{"formula": "Zn6P3I2Br", "sg": "P31m", "xc": "LDA", "ΔEf [eV per atom]": -0.29}
{"formula": "Cu2S", "case": "(001) thin film, around 8 Å in thickness", "xc": "PBEsol", "ionisation energy [eV]": 4.69}
{"formula": "cubic SrTiO3", "sg": "Pm-3m", "case": "La at the Sr position (LaSr), 1 out of 8", "xc": "TPSS", "remark": "doubtful: it includes the strain energy of another functional's geometry", "substitution energy E_sub [eV]": -1.19}
{"formula": "MnCuCdAl(110) slab", "sg": "P4mm", "case": "6.0-Å-thick slab", "xc": "PBEsol", "specific surface energy [J m-2]": 1.48}
{"formula": "LaPd2Sb2(100) slab", "sg": "P4/nmm", "case": "6.9-Å-thick slab", "xc": "r²SCAN", "vacuum work function [eV]": 4.13}
{"formula": "B20 PtAl", "xc": "PET-OMAD-S (machine-learned potential)", "atomic volume [A^3/atom]": 14.4}
{"formula": "α-Ge3N4", "case": "Al at the Ge position (AlGe) (site 2 of 2), 1 out of 12", "xc": "LDA", "remark": "doubtful: it includes the strain energy of another functional's geometry", "substitution energy E_sub [eV]": -1.00}
{"formula": "TeO3", "sg": "C2/m", "xc": "PBE+D3(BJ)", "unit-cell parameter a [Å]": 5.220, "lattice parameter b [Å]": 9.033, "c-axis length [Å]": 5.082, "ρ [g/cm3]": 5.163, "average nearest-neighbor distance ⟨dNN⟩ [Å]": 1.971, "β (conventional cell) [deg]": 109.5, "experiment": "TeO3 (amorphous, α): density 5.075 g/cm³ (289 K)"}
{"formula": "ordered Ge0.25Si0.75C", "sg": "P3m1", "case": "In at the Si position (InSi) (site 2 of 3), 16.7% In doping", "xc": "PBEsol", "unit-cell parameter a [Å]": 3.147, "c-axis length [Å]": 10.59, "⟨d⟩ from the doped site to its 4 NNs [Å]": 2.168, "relative change in volume per atom [%]": 5.856}
{"formula": "GeSb2Te4", "sg": "R3m", "case": "Al at the Ge position (AlGe), 1 out of 4", "xc": "rev-vdW-DF2", "unit-cell parameter a [Å]": 4.268, "c-axis length [Å]": 41.21, "⟨d⟩ from the doped site to its 3 NNs [Å]": 2.785, "relative change in volume per atom [%]": -0.682}
{"formula": "ZrTe2", "sg": "P-3m1", "case": "nanosheet, 3-layer", "xc": "PBE+D3(BJ)", "average nearest-neighbor distance ⟨dNN⟩ [Å]": 2.890, "thickness between the outermost atoms [Å]": 16.84, "average spacing between neighboring layers [Å]": 6.584}
{"formula": "Hf2N2O", "sg": "C2/m", "case": "neutral Hf monovacancy (VHf) (next to 4 N and 2 O), 30-atom supercell", "xc": "PBEsol", "mean radial displacement of the defect's first coordination shell (positive outward) [Å]": 0.212, "maximum atomic displacement in the host lattice [Å]": 0.798}